DFT results

Within HSE06, MnRuLaSi2 in #119 is found to have a net magnetic moment μ of 0.56 μB/atom.
Within optB88-vdW+U, plutonium(III) oxysulfide in #164 (+2.4% strain along the [0001] axis, no transverse cell relaxation) is found to have a net magnetic moment μ of 2.00 μB/atom.